DFT results

formula, symmetry, method, refractive index in the long-wavelength limit, ε_∞, real refractive index (589 nm), double refraction at long wavelengths, birefringence at 589 nm, threshold energy for direct absorption of 1 per micrometer [eV]
Yb4Mg3H14, P-62m, r2SCAN shifted to the HSE06 gap + spin-orbit coupling, 2.61, 6.82, 3.89, 0.054, 0.179, 2.05